nitrogen-containing SiO2 on the ±(0001) surfaces of 4H-SiC, Si atom (bonded to 2 O at 1.57 to 1.61 Å, 1 H at 1.67 Å and 1 N at 1.68 Å; bonded to the added H; 1.5 Å into the amorphous SiO2 from the interface at the Si face (0001) of 4H-SiC) at an O vacancy with added H (charge +1; 0.8 Å into the amorphous SiO2 from the interface at the Si face (0001) of 4H-SiC) in a stack by PBEsol ΔSCF on HSE06 geometries (remark: atoms' shifts narrowly missed their lab check; one small model of the interface; a lower structure may be missing; the frozen core made Si's shifts 12% too large in test molecules) → change in the same atom's Si 2p binding energy on introducing the defect 0.77 eV, initial-state part of the defect-induced Si 2p BE shift (same atom, with vs. without the defect) 1.20 eV, final-state (screening) contribution to the Si 2p binding energy shift relative to the same atom in the defect-free structure -0.43 eV
(001)-oriented monoclinic HfO2 on amorphous SiO2, Si atom (bonded to 1 H at 1.48 Å and 4 O at 1.67 to 1.76 Å; bonded to the added H; 4.7 Å into the amorphous SiO2 from the interface) at interstitial H (charge -1; 4.7 Å into the amorphous SiO2 from the interface) in a stack by PBEsol ΔSCF on HSE06 geometries (remark: atoms' shifts narrowly missed their lab check; one small model of the interface; the frozen core made Si's shifts 12% too large in test molecules) → change in the same atom's Si 2p binding energy on introducing the defect -2.13 eV, initial-state part of the defect-induced Si 2p BE shift (same atom, with vs. without the defect) -1.87 eV, final-state (screening) contribution to the Si 2p binding energy shift relative to the same atom in the defect-free structure -0.26 eV
SiO2 on Si(001) (model 4), Si atom (bonded to 4 O at 1.53 to 1.69 Å; 1.5 Å from the defect's centre; 8.0 Å into the amorphous SiO2 from the other interface) at an O dangling bond (backed by one Si) (charge -1; 7.5 Å into the amorphous SiO2 from the interface) in a stack by HSE06 ΔSCF (remark: atoms' shifts narrowly missed their lab check; one small model of the interface; the frozen core made Si's shifts 12% too large in test molecules; includes this model's interface dipole) → Si 2p core-level binding-energy shift ΔEB from the average peak position inside the pristine silicon 0.90 eV
Si4O5N2 film on the Si(001) substrate, Si atom (bonded to 2 O at 1.64 to 1.67 Å, 1 N at 1.73 Å and 1 Si at 2.42 Å; 1.5 Å from the defect's centre; 1.5 Å into the amorphous Si4O5N2 from the interface) at an N vacancy (charge 0; spin moment 1 μB; 0.4 Å into the amorphous Si4O5N2 from the interface) in a stack by r2SCAN ΔSCF on HSE06 geometries (remark: atoms' shifts narrowly missed their lab check; one small model of the interface; the mean of any spin-split line; the frozen core made Si's shifts 12% too large in test molecules) → change in the same atom's Si 2p binding energy on introducing the defect -0.53 eV